Ru_6 cluster on monolayer MoS₂, lowest form found, unreacted with the surface by HSE06+D3(BJ)//r2SCAN+rVV10 (remark: the same calculation in r2SCAN+rVV10 missed its lab check; rests on an intact structure that is metastable against reacting with the surface; its magnetic state differs between methods) -> energy to split into adsorbed clusters of 4 and 2 atoms 2.47 eV